Q: What does GGA-PBEsol give for K4AuICl2 in P2/m (remark: doubtful)?
A: The hole mass (harmonic mean over directions) is 1.388 m_e.

Q: What does PET-OMat-S (machine-learned potential) give for Zr4RhGa in I422?
A: The formation energy is -0.49 eV per atom.